Task: estimate the LAK result for Pb5Si2C3 (space group Cm) (remark: doubtful).
Answer: density of states within about 0.2 eV of the Fermi level 0.315 states/eV per atom